First-principles data

Formula  Space group  System  Theory  Result  experiment
InBNAs  P3m1, No. 156  2 GPa  rev-vdW-DF2  lattice constant a 2.954 angstrom; lattice parameter c 15.21 angstrom; density 6.197 g/cm3; average nearest-neighbor distance 2.109 angstrom; d_min(As–first shell) 1.994 angstrom; longest As–X distance (X = first-shell neighbor) 2.068 angstrom  -
LiNbO3-type MnSnO3  -  under biaxial strain of +1% in the (0001) plane  DFT-PBEsol  lattice constant a 5.417 angstrom; lattice parameter c 13.92 angstrom; density 6.244 g/cm3; average nearest-neighbor distance 2.068 angstrom; d_min(Sn–first shell) 2.067 angstrom; longest Sn–X distance (X = first-shell neighbor) 2.138 angstrom  -
GaAlSb2  Cm, No. 8  +0.8% uniaxial deformation along [001]  DFT (LDA)  lattice constant a 15.95 angstrom; unit-cell edge length b 4.294 angstrom; lattice parameter c 10.34 angstrom; density 4.978 g/cm3; average nearest-neighbor distance 2.633 angstrom; d_min(Ga–first shell) 2.619 angstrom  -
Ga2Al2SnO8  C2/m, No. 12  under biaxial strain of -1% in the (100) plane  DFT-r2SCAN  lattice constant a 12.04 angstrom; unit-cell edge length b 3.024 angstrom; lattice parameter c 9.372 angstrom; density 5.093 g/cm3; average nearest-neighbor distance 1.832 angstrom; d_min(Ga–first shell) 1.915 angstrom  -
Y2ScInN4  R3m, No. 160  under biaxial strain of -1.5% in the (0001) plane  DFT-PBE  lattice constant a 3.336 angstrom; lattice parameter c 32.86 angstrom; density 6.191 g/cm3; average nearest-neighbor distance 2.342 angstrom; d_min(In–first shell) 2.349 angstrom; longest In–X distance (X = first-shell neighbor) 2.376 angstrom  -
hexagonal NiSe  P63/mmc  -  DFT-r2SCAN  lattice constant a 3.652 angstrom; lattice parameter c 5.262 angstrom; density 7.522 g/cm3; average nearest-neighbor distance 2.485 angstrom  a = 3.624, c = 5.288 Å (sederholmite (β), Ni deficient), density 7.2 g/cm³ (hexagonal, 298 K)
Zn3Pt3Si2  Pmmm, No. 47  4 GPa  DFT-PBEsol  lattice constant a 3.886 angstrom; unit-cell edge length b 3.965 angstrom; lattice parameter c 7.090 angstrom; density 12.73 g/cm3; average nearest-neighbor distance 2.614 angstrom; d_min(Si–first shell) 2.599 angstrom  -
V3Mn9O16  C2  -  PBE+U  lattice constant a 8.695 angstrom; unit-cell edge length b 8.622 angstrom; lattice parameter c 8.918 angstrom; β (conventional cell) 90.10 deg  -
In3AlO6  R3, No. 146  under biaxial strain of -1.2% in the (0001) plane  DFT-PBE  lattice constant a 5.327 angstrom; lattice parameter c 14.41 angstrom; density 6.574 g/cm3; average nearest-neighbor distance 2.005 angstrom; d_min(O–first shell) 1.923 angstrom; longest O–X distance (X = first-shell neighbor) 2.297 angstrom  -
TaNbMoP3  P3m1, No. 156  -  DFT-PBEsol  lattice constant a 3.261 angstrom; lattice parameter c 9.801 angstrom; density 8.512 g/cm3; average nearest-neighbor distance 2.482 angstrom; d_min(Ta–first shell) 2.511 angstrom; longest Ta–X distance (X = first-shell neighbor) 2.516 angstrom  -
Ca2WMoO8  C2  -  DFT-PBE  lattice constant a 11.44 angstrom; unit-cell edge length b 6.562 angstrom; lattice parameter c 4.971 angstrom; density 4.732 g/cm3; average nearest-neighbor distance 1.912 angstrom; β (conventional cell) 113.4 deg  -
ZrMoO6  Pmm2, No. 25  under biaxial strain of -3% in the (100) plane  DFT-PBEsol  lattice constant a 3.881 angstrom; unit-cell edge length b 7.536 angstrom; lattice parameter c 3.999 angstrom; density 4.021 g/cm3; average nearest-neighbor distance 1.883 angstrom; d_min(Mo–first shell) 1.737 angstrom  -